According to r2SCAN+rVV10, the (0001) surface of MnTa3S6 (space group P63/mcm) has a surface energy σ of 0.80 J m-2.
At the r2SCAN+rVV10 level, the rhombohedral Ga₂TeSe (0001) surface (space group R3m) shows a surface energy σ of 0.13 J m-2.
At the r2SCAN+rVV10 level, the rhombohedral MoTi₂Te₂S₄ (0001) surface (space group R3̄m) shows a surface energy σ of 0.18 J m-2.
According to r2SCAN+rVV10, the (210) surface of Mg2HfO4 (space group P4122) has a surface energy σ of 1.75 J m-2.
According to DFT (r2SCAN), the (130) surface of ZnO (space group Cmcm) has a surface energy σ of 0.79 J m-2.
At the DFT-PBEsol level, the orthorhombic GaHf (101) surface (space group Cmcm) shows a surface energy σ of 1.85 J m-2.
According to DFT (r2SCAN), the (001) surface of MnFeCo (space group P21/m) has a surface energy σ of 2.71 J m-2.
According to DFT (r2SCAN), the orthorhombic PtTa (111) surface (space group Pmma) has a surface energy σ of 2.40 J m-2.
According to r2SCAN+rVV10, the cubic AlTaOs₂ (111) surface (space group Fm3̄m) has a surface energy σ of 4.10 J m-2.
At the r2SCAN+rVV10 level, the (201̄) face of monoclinic osmium digermanide (OsGe₂) (space group C2/m) shows a surface energy σ of 1.48 J m-2.
At the r2SCAN+rVV10 level, the monoclinic Zn₂Hg₂Se₃S (001) surface (space group Pc) shows a surface energy σ of 0.39 J m-2.
According to DFT (r2SCAN), the (011) surface of OsSi2P4 (space group Cc) (remark: may be polar) has a surface energy σ of 1.44 J m-2.
At the DFT (r2SCAN) level, the rhombohedral Hf₄Al₄La₅Sr₃O₂₄ (31̄2̄1) surface (space group R3) (remark: may be polar) shows a surface energy σ of 1.37 J m-2.
According to DFT (r2SCAN), the (100) surface of ZnSiAs2 (space group P-4m2) (remark: may be polar) has a surface energy σ of 0.80 J m-2.
At the DFT (r2SCAN) level, the (010) face of monoclinic lithium tetrafluoroaluminate (LiAlF₄) (space group P2₁/c) shows a surface energy σ of 0.70 J m-2.
According to DFT-PBEsol, the hexagonal BeNi₂Ta (101̄1) surface (space group P6₃/mmc) (spin-paired calculation) has a surface energy σ of 2.93 J m-2.